First-principles data

With r2SCAN+U, we obtain for MgV4O10 (space group P-1) a D_calc of 3.40 g/cm³ and an energy relative to competing phases of 53 meV per atom.
Calculations on KMn3O6 (space group C2/m) with r2SCAN+U yield a D_calc of 3.52 g/cm³ and an energy relative to competing phases of 6 meV per atom.
With r2SCAN+rVV10, we obtain for Mg2ZnS3 (space group Cmc2_1) a D_calc of 2.72 g/cm³, an energy relative to competing phases of 42 meV per atom and an atomisation energy per atom of 3.83 eV/atom.
With rev-vdW-DF2, we obtain for Bi4SiTe7 (space group P-3m1) a D_calc of 7.36 g/cm³ and an energy relative to competing phases of 51 meV per atom.